Relaxed structures from a DFT study of atomic Cl adsorbed on Si-terminated NbSi2(10-12) precovered with 7.8 CH3O per nm²

They can include metastable forms and reference structures, such as a clean host or a free molecule. Learned potentials proposed many of the starting structures, and made any amorphous part.

A slab (C12ClH36Nb27O12Si60), relaxed in rev-vdW-DF2 with the first 45 atoms held:
148
Lattice="14.3393 0 0 -4.658 10.7008 0 0 0 25" pbc="T T F"
Si 10.837 1.617 6
Si 6.56 2.243 6.037
Si -0.275 5.184 6
Si 9.787 5.81 6.037
Si 2.952 8.751 6
Si -1.325 9.377 6.037
Si 13.782 0.504 6.487
Si 2.67 4.071 6.487
Si 5.897 7.638 6.487
Nb 8.364 0.541 6.881
Si 4.105 1.081 6.863
Nb 11.592 4.108 6.881
Si 7.332 4.648 6.863
Nb 0.479 7.674 6.881
Si 10.559 8.215 6.863
Nb 0.284 2.986 7.313
Nb 3.511 6.553 7.313
Nb 6.738 10.12 7.313
Nb 1.702 0.082 7.744
Nb 4.929 3.648 7.744
Nb 8.156 7.215 7.744
Si 9.119 3.031 7.763
Si -1.993 6.598 7.763
Si 1.234 10.165 7.763
Si 12.238 1.901 8.138
Si 1.126 5.468 8.138
Si 4.353 9.035 8.138
Si 6.803 2.023 8.588
Si 2.526 2.649 8.626
Si 10.03 5.59 8.588
Si 5.753 6.216 8.626
Si -1.082 9.157 8.588
Si 8.981 9.783 8.626
Si 9.748 0.911 9.076
Si -1.364 4.478 9.076
Si 1.863 8.045 9.076
Nb 4.331 0.947 9.47
Si 0.071 1.487 9.451
Nb 7.558 4.514 9.47
Si 3.298 5.054 9.451
Nb 10.785 8.081 9.47
Si 6.525 8.621 9.451
Nb 10.589 3.393 9.901
Nb -0.523 6.96 9.901
Nb 2.704 10.526 9.901
Nb 12.019 0.49 10.308
Si 5.123 3.44 10.347
Nb 0.905 4.064 10.297
Si 8.321 7.01 10.321
Nb 4.137 7.64 10.316
Si -2.784 10.56 10.324
Si 8.224 2.271 10.703
Si 11.453 5.855 10.688
Si 0.339 9.424 10.71
Si 2.704 2.422 11.215
Si 12.819 3.057 11.241
Si 5.972 5.994 11.235
Si 1.708 6.623 11.245
Si 9.183 9.574 11.236
Si 4.915 10.202 11.276
Si 5.703 1.342 11.723
Si 8.949 4.95 11.707
Si -2.152 8.479 11.714
Nb 0.293 1.391 11.983
Nb 3.533 4.97 11.981
Nb 6.743 8.55 11.99
Si 10.478 1.866 12.098
Si -0.694 5.437 12.083
Si 2.506 9.024 12.129
Nb 3.382 0.196 12.406
Nb 9.827 7.352 12.416
Nb 6.581 3.758 12.54
Nb 7.939 0.905 12.873
Si 0.948 3.862 12.924
Nb 11.218 4.413 12.863
Si 4.176 7.476 12.941
Nb 0.081 7.955 12.855
Si 12.101 0.329 12.964
Si 4.146 2.795 13.117
Si -3.643 9.943 13.137
Si 7.47 6.433 13.15
Si 8.978 3.19 13.356
Si -2.22 6.723 13.456
Si 1.017 10.267 13.67
Si 13.441 1.972 14.118
Si 2.307 5.389 14.123
Si 5.458 9.14 14.111
O 3.565 1.625 14.227
O 6.852 5.284 14.284
O 10.116 8.758 14.277
O 12.493 3.386 14.518
O 1.387 6.805 14.534
O 4.49 10.539 14.578
O 9.793 3.9 14.684
O -1.306 7.519 14.684
Cl 6.674 2.321 14.801
H 10.416 1.414 15.122
H -0.661 4.97 15.195
H 5.11 6.009 15.172
H 8.32 9.321 15.181
H 2.489 8.42 15.251
O 0.732 10.266 15.344
C 6.057 5.525 15.453
C 9.318 8.948 15.45
C 9.686 0.734 15.585
C 3.077 1.638 15.572
H 1.98 1.726 15.562
C -1.423 4.273 15.577
O 2.765 4.825 15.642
C 1.874 7.594 15.637
O 5.971 8.65 15.641
O -0.439 1.486 15.665
H 9.19 5.597 15.728
H -1.964 9.224 15.685
C 9.326 4.515 15.887
H 5.84 4.555 15.92
H 12.039 4.838 15.914
H 9.206 7.97 15.944
C -1.75 8.162 15.88
H 3.378 0.69 16.039
H 8.852 1.314 16.002
H 3.528 2.481 16.113
H 6.622 6.17 16.141
H 9.824 9.657 16.123
H 8.373 4.064 16.195
H 1.011 7.994 16.178
H 2.493 6.983 16.306
H -2.656 7.662 16.256
H 2.555 10.621 16.312
H 10.182 0.165 16.381
H -1.001 3.704 16.415
C 1.471 10.591 16.502
H 1.332 3.624 16.565
H -0.955 8.088 16.636
H 12.592 0.232 16.696
C 13.003 1.253 16.745
H 12.155 1.958 16.747
H 10.079 4.349 16.674
C 1.874 4.57 16.724
C 5.151 8.476 16.788
H 4.249 9.11 16.765
H 5.817 0.87 16.899
H 1.132 5.376 16.855
H 4.823 7.426 16.873
H 1.273 9.825 17.274
H 2.47 4.49 17.647
H 13.56 1.368 17.689
H 5.74 8.732 17.685

A slab (C12ClH36Nb27O12Si60), relaxed in rev-vdW-DF2 with the first 45 atoms held:
148
Lattice="14.3393 0 0 -4.658 10.7008 0 0 0 25" pbc="T T F"
Si 10.837 1.617 6
Si 6.56 2.243 6.037
Si -0.275 5.184 6
Si 9.787 5.81 6.037
Si 2.952 8.751 6
Si -1.325 9.377 6.037
Si 13.782 0.504 6.487
Si 2.67 4.071 6.487
Si 5.897 7.638 6.487
Nb 8.364 0.541 6.881
Si 4.105 1.081 6.863
Nb 11.592 4.108 6.881
Si 7.332 4.648 6.863
Nb 0.479 7.674 6.881
Si 10.559 8.215 6.863
Nb 0.284 2.986 7.313
Nb 3.511 6.553 7.313
Nb 6.738 10.12 7.313
Nb 1.702 0.082 7.744
Nb 4.929 3.648 7.744
Nb 8.156 7.215 7.744
Si 9.119 3.031 7.763
Si -1.993 6.598 7.763
Si 1.234 10.165 7.763
Si 12.238 1.901 8.138
Si 1.126 5.468 8.138
Si 4.353 9.035 8.138
Si 6.803 2.023 8.588
Si 2.526 2.649 8.626
Si 10.03 5.59 8.588
Si 5.753 6.216 8.626
Si -1.082 9.157 8.588
Si 8.981 9.783 8.626
Si 9.748 0.911 9.076
Si -1.364 4.478 9.076
Si 1.863 8.045 9.076
Nb 4.331 0.947 9.47
Si 0.071 1.487 9.451
Nb 7.558 4.514 9.47
Si 3.298 5.054 9.451
Nb 10.785 8.081 9.47
Si 6.525 8.621 9.451
Nb 10.589 3.393 9.901
Nb -0.523 6.96 9.901
Nb 2.704 10.526 9.901
Nb 12.011 0.494 10.297
Si 5.085 3.436 10.326
Nb 0.913 4.063 10.319
Si 8.323 7.001 10.318
Nb 4.132 7.637 10.31
Si -2.783 10.579 10.315
Si 8.223 2.282 10.69
Si 11.452 5.849 10.694
Si 0.335 9.425 10.697
Si 12.818 3.054 11.241
Si 5.954 6.019 11.229
Si 1.705 6.622 11.242
Si 9.175 9.573 11.233
Si 4.929 10.194 11.246
Si 2.728 2.456 11.356
Si 8.963 4.923 11.722
Si -2.186 8.482 11.73
Si 5.697 1.371 11.759
Nb 0.291 1.38 11.974
Nb 3.542 4.976 11.989
Nb 6.754 8.539 11.985
Si 10.424 1.865 12.096
Si -0.692 5.429 12.094
Si 2.522 9.019 12.087
Nb 3.333 0.18 12.423
Nb 6.612 3.803 12.372
Nb 9.809 7.346 12.409
Nb 0.081 7.962 12.847
Si 12.089 0.337 12.942
Nb 7.959 0.827 12.87
Nb 11.197 4.386 12.871
Si 4.191 7.487 12.949
Si 0.987 3.905 12.969
Si 7.449 6.374 13.134
Si -3.68 9.968 13.193
Si 4.306 2.879 13.326
Si 8.876 3.137 13.438
Si -2.236 6.704 13.438
Si 0.966 10.288 13.449
Si 13.475 1.935 14.13
Si 2.31 5.59 14.103
Si 5.531 9.091 14.122
O 10.046 8.741 14.238
O 6.895 5.184 14.271
O 12.486 3.331 14.515
O 1.327 6.995 14.496
O 4.588 10.506 14.544
O 6.553 0.396 14.637
O 9.786 3.914 14.681
O -1.406 7.573 14.656
O 4.538 2.513 14.945
Cl -2.017 10.675 14.95
H 10.527 1.346 15.147
H 2.539 8.572 15.131
H -0.689 4.932 15.166
H 5.096 5.673 15.211
H 8.346 9.109 15.384
C 6.115 5.343 15.463
C 1.761 7.903 15.532
C 9.405 8.841 15.514
C 9.741 0.7 15.566
C -1.429 4.221 15.566
O -0.423 1.448 15.67
O 2.726 5.189 15.68
O 5.999 8.586 15.66
H 9.165 5.555 15.8
H 8.903 1.32 15.91
H 2.692 2.57 15.916
C 9.343 4.473 15.915
H 12.029 4.765 15.927
H 0.891 8.489 15.852
C 6.42 0.523 16.046
H 6.053 4.36 15.951
H 9.464 7.853 15.997
C 3.768 2.574 16.131
H 6.603 6.078 16.119
C -1.554 7.556 16.073
H 9.93 9.592 16.121
H 8.41 3.986 16.238
H 6.538 1.583 16.32
H -2.563 7.202 16.339
H 10.155 0.13 16.409
H 5.422 0.183 16.355
H -0.972 3.661 16.392
H 2.175 7.35 16.386
H -0.807 6.886 16.531
H -1.425 8.579 16.452
H 1.335 3.934 16.599
H 4.586 7.358 16.586
H 2.531 10.617 16.552
H 12.582 0.187 16.658
H 3.987 1.687 16.745
H 4.029 3.481 16.696
H 10.117 4.303 16.68
C 1.794 4.928 16.722
C 5.103 8.32 16.734
C 13.033 1.188 16.753
H 12.212 1.924 16.815
H 0.984 5.676 16.755
H 4.334 9.105 16.842
H 13.616 1.229 17.687
H 2.334 4.953 17.682
H 5.689 8.274 17.666

A slab (C12ClH36Nb27O12Si60), relaxed in rev-vdW-DF2 with the first 45 atoms held:
148
Lattice="14.3393 0 0 -4.658 10.7008 0 0 0 25" pbc="T T F"
Si 10.837 1.617 6
Si 6.56 2.243 6.037
Si -0.275 5.184 6
Si 9.787 5.81 6.037
Si 2.952 8.751 6
Si -1.325 9.377 6.037
Si 13.782 0.504 6.487
Si 2.67 4.071 6.487
Si 5.897 7.638 6.487
Nb 8.364 0.541 6.881
Si 4.105 1.081 6.863
Nb 11.592 4.108 6.881
Si 7.332 4.648 6.863
Nb 0.479 7.674 6.881
Si 10.559 8.215 6.863
Nb 0.284 2.986 7.313
Nb 3.511 6.553 7.313
Nb 6.738 10.12 7.313
Nb 1.702 0.082 7.744
Nb 4.929 3.648 7.744
Nb 8.156 7.215 7.744
Si 9.119 3.031 7.763
Si -1.993 6.598 7.763
Si 1.234 10.165 7.763
Si 12.238 1.901 8.138
Si 1.126 5.468 8.138
Si 4.353 9.035 8.138
Si 6.803 2.023 8.588
Si 2.526 2.649 8.626
Si 10.03 5.59 8.588
Si 5.753 6.216 8.626
Si -1.082 9.157 8.588
Si 8.981 9.783 8.626
Si 9.748 0.911 9.076
Si -1.364 4.478 9.076
Si 1.863 8.045 9.076
Nb 4.331 0.947 9.47
Si 0.071 1.487 9.451
Nb 7.558 4.514 9.47
Si 3.298 5.054 9.451
Nb 10.785 8.081 9.47
Si 6.525 8.621 9.451
Nb 10.589 3.393 9.901
Nb -0.523 6.96 9.901
Nb 2.704 10.526 9.901
Nb 12.018 0.494 10.294
Si 5.092 3.443 10.32
Nb 0.906 4.07 10.313
Si 8.331 6.994 10.331
Nb 4.134 7.623 10.307
Si -2.766 10.573 10.346
Si 8.223 2.287 10.685
Si 11.454 5.852 10.717
Si 0.344 9.411 10.694
Si 2.738 2.43 11.234
Si 5.954 6.008 11.24
Si 9.156 9.552 11.224
Si 4.934 10.185 11.237
Si 12.816 3.054 11.253
Si 1.687 6.629 11.264
Si 5.719 1.382 11.707
Si 8.961 4.91 11.72
Si -2.176 8.472 11.728
Nb 0.297 1.394 11.992
Nb 3.511 4.983 11.988
Nb 6.746 8.521 11.989
Si 10.419 1.868 12.077
Si -0.718 5.463 12.124
Si 2.582 9.003 12.093
Nb 6.597 3.784 12.411
Nb 9.842 7.325 12.424
Nb 3.352 0.201 12.534
Nb 0.071 8.046 12.845
Si 12.049 0.293 12.916
Nb 7.989 0.841 12.856
Si 0.932 3.897 12.94
Nb 11.189 4.378 12.872
Si 4.185 7.451 12.964
Si 4.24 2.871 13.146
Si 7.469 6.371 13.144
Si -3.728 9.913 13.124
Si 8.882 3.141 13.442
Si 1.086 10.327 13.361
Si -2.181 6.677 13.633
Si 13.398 1.814 14.138
Si 2.219 5.557 14.108
Si 5.518 9.071 14.118
O 3.619 1.73 14.278
O 6.892 5.184 14.286
O 10.068 8.731 14.278
O 12.458 3.217 14.55
O 1.252 6.955 14.521
O 4.599 10.507 14.506
O 6.566 0.341 14.684
O 9.746 3.909 14.711
Cl -1.174 9.509 14.791
H 5.071 5.743 15.147
H 8.285 9.45 15.09
H 10.432 1.394 15.185
H 1.868 2.435 15.161
H -0.769 4.805 15.318
O -1.797 6.815 15.272
H 2.035 8.706 15.338
C 2.82 1.963 15.445
C 6.065 5.375 15.441
C 9.188 8.906 15.396
C 9.69 0.678 15.571
O 2.699 5.07 15.648
O -0.494 1.255 15.663
H 5.937 2.046 15.698
C -1.426 4.003 15.673
C 1.576 7.765 15.676
H 8.886 7.909 15.748
O 5.948 8.579 15.672
H 2.613 0.991 15.912
C 6.095 0.971 15.878
H 8.813 1.222 15.942
H 5.946 4.398 15.934
C 9.242 4.321 15.978
H 8.964 5.386 15.954
H 3.376 2.617 16.134
H 6.549 6.091 16.122
H 5.152 0.506 16.199
H 8.351 3.727 16.239
H 12.034 4.437 16.161
H 10.673 6.666 16.195
H 0.643 7.973 16.217
H 9.718 9.453 16.187
H 2.287 7.24 16.322
H 10.141 0.099 16.388
H -0.874 3.38 16.386
C -2.639 7.022 16.38
H -2.681 8.096 16.631
H 4.139 9.049 16.642
H 12.539 0.04 16.743
H 6.855 0.834 16.663
H 10.018 4.16 16.744
H 0.922 5.479 16.708
H 4.639 7.339 16.716
C 5.01 8.378 16.724
C 12.974 1.053 16.77
H 12.143 1.776 16.794
H 1.538 3.811 16.833
C 1.838 4.87 16.765
H -2.227 6.476 17.248
H 13.561 1.161 17.697
H 2.387 5.14 17.683
H 5.516 8.568 17.685

A slab (C12ClH36Nb27O12Si60), relaxed in rev-vdW-DF2 with the first 45 atoms held:
148
Lattice="14.3393 0 0 -4.658 10.7008 0 0 0 25" pbc="T T F"
Si 10.837 1.617 6
Si 6.56 2.243 6.037
Si -0.275 5.184 6
Si 9.787 5.81 6.037
Si 2.952 8.751 6
Si -1.325 9.377 6.037
Si 13.782 0.504 6.487
Si 2.67 4.071 6.487
Si 5.897 7.638 6.487
Nb 8.364 0.541 6.881
Si 4.105 1.081 6.863
Nb 11.592 4.108 6.881
Si 7.332 4.648 6.863
Nb 0.479 7.674 6.881
Si 10.559 8.215 6.863
Nb 0.284 2.986 7.313
Nb 3.511 6.553 7.313
Nb 6.738 10.12 7.313
Nb 1.702 0.082 7.744
Nb 4.929 3.648 7.744
Nb 8.156 7.215 7.744
Si 9.119 3.031 7.763
Si -1.993 6.598 7.763
Si 1.234 10.165 7.763
Si 12.238 1.901 8.138
Si 1.126 5.468 8.138
Si 4.353 9.035 8.138
Si 6.803 2.023 8.588
Si 2.526 2.649 8.626
Si 10.03 5.59 8.588
Si 5.753 6.216 8.626
Si -1.082 9.157 8.588
Si 8.981 9.783 8.626
Si 9.748 0.911 9.076
Si -1.364 4.478 9.076
Si 1.863 8.045 9.076
Nb 4.331 0.947 9.47
Si 0.071 1.487 9.451
Nb 7.558 4.514 9.47
Si 3.298 5.054 9.451
Nb 10.785 8.081 9.47
Si 6.525 8.621 9.451
Nb 10.589 3.393 9.901
Nb -0.523 6.96 9.901
Nb 2.704 10.526 9.901
Nb 12.007 0.489 10.289
Si 5.094 3.436 10.323
Nb 0.91 4.07 10.316
Si 8.325 7.004 10.32
Nb 4.13 7.635 10.313
Si -2.795 10.57 10.32
Si 8.225 2.285 10.692
Si 11.456 5.851 10.704
Si 0.335 9.422 10.704
Si 12.821 3.051 11.243
Si 5.956 6.013 11.226
Si 1.696 6.626 11.248
Si 9.189 9.576 11.244
Si 4.923 10.188 11.246
Si 2.709 2.456 11.305
Si 5.721 1.343 11.736
Si 8.968 4.922 11.727
Si -2.205 8.506 11.758
Nb 0.29 1.365 11.965
Nb 3.541 4.982 11.963
Nb 6.746 8.532 11.982
Si 10.427 1.863 12.093
Si -0.685 5.435 12.108
Si 2.511 9.031 12.108
Nb 3.352 0.211 12.406
Nb 6.607 3.796 12.385
Nb 9.807 7.349 12.419
Si 12.073 0.304 12.923
Nb 7.96 0.826 12.874
Nb 11.206 4.38 12.883
Nb 0.076 7.969 12.87
Si 0.99 3.881 12.963
Si 4.174 7.481 12.952
Si 7.447 6.367 13.131
Si 4.268 2.834 13.212
Si -3.658 10.043 13.348
Si 8.882 3.137 13.438
Si -2.239 6.711 13.461
Si 0.949 10.301 13.498
Si 13.468 1.841 14.122
Si 2.313 5.565 14.091
Si 5.515 9.083 14.119
O 9.939 8.753 14.23
O 6.9 5.18 14.274
O -2.382 10.544 14.417
O 12.494 3.239 14.526
O 1.3 6.947 14.511
O 4.576 10.502 14.545
O 6.545 0.465 14.656
O 9.801 3.899 14.687
O -1.445 7.626 14.708
H 10.578 1.296 15.13
H -0.649 4.816 15.152
H 5.113 5.712 15.215
H 2.619 8.387 15.249
Cl 4.092 2.423 15.326
H 8.247 8.474 15.398
C 6.121 5.356 15.466
C 9.325 8.65 15.52
C 9.755 0.7 15.552
C -1.377 4.106 15.573
O 2.822 5.187 15.637
C 1.742 7.81 15.583
O -0.442 1.308 15.662
O 5.992 8.59 15.661
H 9.169 5.556 15.777
H 0.921 8.497 15.819
C -2.174 10.456 15.819
H 8.945 1.371 15.861
C 9.357 4.478 15.911
H 6.028 4.377 15.956
H 12.099 4.644 15.979
H -1.096 10.364 16.014
C 6.555 0.469 16.077
H 6.629 6.076 16.125
C -1.349 7.281 16.09
H 9.781 7.798 16.055
H 9.491 9.572 16.087
H 8.428 3.989 16.246
H -2.693 9.577 16.221
H 2.103 0.666 16.306
H 1.592 3.621 16.267
H -0.566 6.529 16.262
H 10.123 0.133 16.419
H 6.763 1.493 16.425
H -0.882 3.535 16.372
H -2.316 6.888 16.444
H 5.569 0.17 16.463
H 2.008 7.218 16.47
H 2.667 10.48 16.458
H 12.452 0.123 16.594
C 2.041 4.557 16.639
H 4.555 7.366 16.561
C 12.986 1.077 16.733
H 10.134 4.329 16.677
H -1.102 8.183 16.665
C 5.112 8.3 16.741
H 12.23 1.877 16.821
H 4.378 9.107 16.91
H 1.23 5.221 17.001
H 2.7 4.316 17.487
H 13.563 1.034 17.671
H 5.718 8.185 17.654

A slab (C12ClH36Nb27O12Si60), relaxed in rev-vdW-DF2 with the first 45 atoms held:
148
Lattice="14.3393 0 0 -4.658 10.7008 0 0 0 25" pbc="T T F"
Si 10.837 1.617 6
Si 6.56 2.243 6.037
Si -0.275 5.184 6
Si 9.787 5.81 6.037
Si 2.952 8.751 6
Si -1.325 9.377 6.037
Si 13.782 0.504 6.487
Si 2.67 4.071 6.487
Si 5.897 7.638 6.487
Nb 8.364 0.541 6.881
Si 4.105 1.081 6.863
Nb 11.592 4.108 6.881
Si 7.332 4.648 6.863
Nb 0.479 7.674 6.881
Si 10.559 8.215 6.863
Nb 0.284 2.986 7.313
Nb 3.511 6.553 7.313
Nb 6.738 10.12 7.313
Nb 1.702 0.082 7.744
Nb 4.929 3.648 7.744
Nb 8.156 7.215 7.744
Si 9.119 3.031 7.763
Si -1.993 6.598 7.763
Si 1.234 10.165 7.763
Si 12.238 1.901 8.138
Si 1.126 5.468 8.138
Si 4.353 9.035 8.138
Si 6.803 2.023 8.588
Si 2.526 2.649 8.626
Si 10.03 5.59 8.588
Si 5.753 6.216 8.626
Si -1.082 9.157 8.588
Si 8.981 9.783 8.626
Si 9.748 0.911 9.076
Si -1.364 4.478 9.076
Si 1.863 8.045 9.076
Nb 4.331 0.947 9.47
Si 0.071 1.487 9.451
Nb 7.558 4.514 9.47
Si 3.298 5.054 9.451
Nb 10.785 8.081 9.47
Si 6.525 8.621 9.451
Nb 10.589 3.393 9.901
Nb -0.523 6.96 9.901
Nb 2.704 10.526 9.901
Nb 12.011 0.493 10.286
Si 5.084 3.435 10.326
Nb 0.914 4.063 10.329
Si 8.323 7 10.318
Nb 4.132 7.636 10.309
Si -2.782 10.582 10.319
Si 8.223 2.28 10.69
Si 11.453 5.85 10.693
Si 0.335 9.427 10.698
Si 12.819 3.053 11.244
Si 5.952 6.016 11.225
Si 1.706 6.623 11.241
Si 9.167 9.569 11.226
Si 4.926 10.19 11.245
Si 2.725 2.457 11.368
Si 8.961 4.922 11.72
Si -2.18 8.475 11.727
Si 5.7 1.371 11.759
Nb 0.289 1.382 11.994
Nb 3.542 4.978 11.988
Nb 6.749 8.532 11.98
Si 10.415 1.867 12.086
Si -0.688 5.429 12.1
Si 2.526 9.02 12.086
Nb 3.332 0.176 12.433
Nb 6.614 3.803 12.368
Nb 9.812 7.344 12.408
Nb 0.083 7.964 12.844
Si 12.062 0.31 12.904
Nb 7.966 0.828 12.874
Nb 11.194 4.386 12.865
Si 4.193 7.494 12.949
Si 0.985 3.914 13.003
Si 7.449 6.372 13.128
Si -3.696 9.94 13.163
Si 4.315 2.884 13.319
Si 8.875 3.14 13.446
Si -2.229 6.698 13.438
Si 0.975 10.29 13.445
Si 13.395 1.874 14.139
Si 2.323 5.618 14.108
Si 5.549 9.089 14.126
O 6.892 5.188 14.266
O 10.051 8.737 14.251
O 12.443 3.312 14.45
O 1.332 7.016 14.497
O 6.569 0.391 14.633
O 4.637 10.516 14.558
O 9.772 3.926 14.691
O -1.403 7.563 14.659
O 4.579 2.535 14.941
Cl -1.888 10.655 14.978
H 10.546 1.407 15.106
H 2.538 8.603 15.12
H 5.099 5.682 15.214
H 8.448 9.439 15.404
C 6.118 5.352 15.461
C 1.751 7.945 15.521
C 9.376 8.862 15.511
C 9.842 0.7 15.569
O 13.49 1.317 15.711
C -1.726 3.962 15.72
H 12.017 4.881 15.708
O 2.777 5.25 15.684
O 6.017 8.555 15.651
H 9.109 5.582 15.766
H 0.875 8.538 15.812
H 2.73 2.708 15.877
H -0.666 4.23 15.86
C 9.305 4.507 15.908
H 9.129 7.846 15.854
C 6.446 0.55 16.041
H 9.009 1.252 16.025
H 6.061 4.372 15.954
C 3.799 2.635 16.114
H 6.609 6.09 16.111
C -1.555 7.52 16.074
H 8.378 4.01 16.231
H 10.052 9.352 16.227
H 10.378 0.123 16.336
H 1.143 1.318 16.335
H 6.589 1.612 16.291
H -2.582 7.211 16.33
H 5.442 0.238 16.362
H 2.145 7.416 16.397
H 12.279 3.305 16.538
H -0.842 6.806 16.518
H -1.379 8.527 16.476
H 0.928 5.604 16.618
H 4.563 7.389 16.592
H 2.548 10.637 16.551
C 0.125 1.445 16.731
H 3.951 1.734 16.728
H 4.099 3.526 16.689
H 10.073 4.372 16.684
C 5.122 8.33 16.734
C 1.899 5.109 16.788
H 4.39 9.148 16.849
H 1.707 4.044 16.995
H 0.044 2.424 17.237
H -0.061 0.66 17.481
H 2.368 5.554 17.683
H 5.714 8.259 17.661

A slab (C12H36Nb27O12Si60), relaxed in rev-vdW-DF2 with the first 45 atoms held:
147
Lattice="14.3393 0 0 -4.658 10.7008 0 0 0 25" pbc="T T F"
Si 10.837 1.617 6
Si 6.56 2.243 6.037
Si -0.275 5.184 6
Si 9.787 5.81 6.037
Si 2.952 8.751 6
Si -1.325 9.377 6.037
Si 13.782 0.504 6.487
Si 2.67 4.071 6.487
Si 5.897 7.638 6.487
Nb 8.364 0.541 6.881
Si 4.105 1.081 6.863
Nb 11.592 4.108 6.881
Si 7.332 4.648 6.863
Nb 0.479 7.674 6.881
Si 10.559 8.215 6.863
Nb 0.284 2.986 7.313
Nb 3.511 6.553 7.313
Nb 6.738 10.12 7.313
Nb 1.702 0.082 7.744
Nb 4.929 3.648 7.744
Nb 8.156 7.215 7.744
Si 9.119 3.031 7.763
Si -1.993 6.598 7.763
Si 1.234 10.165 7.763
Si 12.238 1.901 8.138
Si 1.126 5.468 8.138
Si 4.353 9.035 8.138
Si 6.803 2.023 8.588
Si 2.526 2.649 8.626
Si 10.03 5.59 8.588
Si 5.753 6.216 8.626
Si -1.082 9.157 8.588
Si 8.981 9.783 8.626
Si 9.748 0.911 9.076
Si -1.364 4.478 9.076
Si 1.863 8.045 9.076
Nb 4.331 0.947 9.47
Si 0.071 1.487 9.451
Nb 7.558 4.514 9.47
Si 3.298 5.054 9.451
Nb 10.785 8.081 9.47
Si 6.525 8.621 9.451
Nb 10.589 3.393 9.901
Nb -0.523 6.96 9.901
Nb 2.704 10.526 9.901
Nb 12.021 0.497 10.308
Si 5.104 3.42 10.329
Nb 0.907 4.064 10.304
Si 8.323 7.002 10.325
Nb 4.135 7.633 10.307
Si -2.783 10.569 10.322
Si 8.238 2.296 10.69
Si 11.452 5.855 10.694
Si 0.338 9.427 10.705
Si 2.73 2.439 11.24
Si 5.957 6.007 11.236
Si 1.704 6.623 11.246
Si 9.181 9.577 11.238
Si 4.932 10.184 11.232
Si 12.814 3.058 11.251
Si 8.952 4.925 11.723
Si -2.155 8.484 11.715
Si 5.713 1.341 11.779
Nb 0.299 1.401 11.984
Nb 3.533 4.968 11.984
Nb 6.75 8.544 11.996
Si 10.457 1.898 12.107
Si -0.697 5.439 12.094
Si 2.508 9.02 12.125
Nb 3.377 0.205 12.405
Nb 6.596 3.777 12.435
Nb 9.825 7.354 12.419
Nb 7.998 0.835 12.812
Si 0.964 3.885 12.938
Nb 11.197 4.405 12.875
Si 4.178 7.466 12.933
Nb 0.082 7.978 12.861
Si 12.087 0.34 12.952
Si 7.459 6.385 13.143
Si -3.649 9.948 13.137
Si 4.23 2.811 13.153
Si 8.882 3.138 13.43
Si -2.224 6.722 13.451
Si 1.025 10.315 13.632
Si 13.429 1.969 14.117
Si 2.301 5.466 14.121
Si 5.45 9.115 14.105
O 3.593 1.621 14.226
O 6.882 5.197 14.283
O 10.107 8.761 14.275
O 12.482 3.383 14.525
O 1.367 6.878 14.531
O 4.468 10.52 14.557
O 9.79 3.896 14.685
O -1.316 7.521 14.681
H 10.478 1.322 15.111
H -0.668 4.97 15.188
H 5.094 5.805 15.175
H 2.568 8.441 15.217
H 8.304 9.317 15.171
O 0.899 10.572 15.307
C 6.071 5.383 15.449
C 9.301 8.944 15.444
C 3.015 1.666 15.532
H 1.921 1.754 15.451
C 9.67 0.722 15.555
H 6.67 1.625 15.588
C -1.422 4.27 15.579
C 1.834 7.719 15.609
O 5.947 8.635 15.644
O -0.46 1.474 15.666
O 2.764 4.935 15.652
H -1.956 9.216 15.709
H 9.205 5.549 15.803
H 8.86 1.381 15.892
H 5.911 4.395 15.907
C 9.341 4.46 15.914
H 12.043 4.834 15.929
H 9.187 7.962 15.93
C -1.759 8.147 15.886
H 3.279 0.727 16.043
H 0.98 8.269 16.017
H 3.428 2.522 16.084
H 9.802 9.65 16.124
C 6.251 0.768 16.15
H 8.384 4.005 16.214
H 6.591 6.054 16.151
H -2.677 7.657 16.246
H 10.066 0.157 16.408
H -0.987 3.7 16.411
H 2.314 7.115 16.39
H 1.365 3.688 16.57
H -0.971 8.043 16.647
H 7.073 0.247 16.675
H 12.532 0.23 16.661
C 12.971 1.239 16.736
H 10.094 4.258 16.693
C 1.863 4.661 16.72
H 4.697 7.377 16.74
H 12.142 1.968 16.752
H 1.081 5.433 16.819
C 5.095 8.405 16.759
H 4.236 9.098 16.785
H 5.552 1.161 16.909
H 13.527 1.316 17.685
H 2.442 4.625 17.657
H 5.685 8.54 17.68
